{"formula": "RbMgCuSe2", "sg": "P2/c", "case": "in the unit cell of KMgCuSe2", "xc": "DD-r²SCANH", "calculated energy gap [eV]": 4.10}
{"formula": "Mg4ZnGa", "sg": "P4/mmm", "xc": "hybrid DFT (HSE06)", "calculated energy gap [eV]": 0.00}
{"formula": "Rb2ZnGeSe4", "sg": "I-42m", "case": "(100) biaxial strain, ε = -1%", "xc": "BEEF-vdW", "calculated energy gap [eV]": 1.74}
{"formula": "cubic Laves phase TiCr2", "case": "+3% equibiaxial strain in (001), other strain components zero", "xc": "hybrid DFT (HSE06)", "calculated energy gap [eV]": 0.00}
{"formula": "LaCuP", "sg": "I4_1md", "case": "in the unit cell of LaRhP", "xc": "HSE12s", "calculated energy gap [eV]": 0.00}
{"formula": "Hf3PtSe8", "sg": "P-3m1", "case": "(0001) biaxial strain, ε = +0.8%", "xc": "HSE06+D3(BJ)", "calculated energy gap [eV]": 0.36}
{"formula": "CaVMnP2", "sg": "I-4m2", "xc": "hybrid DFT (HSE06)", "remark": "doubtful", "calculated energy gap [eV]": 0.00}
{"formula": "CsK2Au3Bi2", "sg": "R-3m", "case": "in the unit cell of CsRb2Au3Bi2", "xc": "HISS+SOC", "calculated energy gap [eV]": 1.38}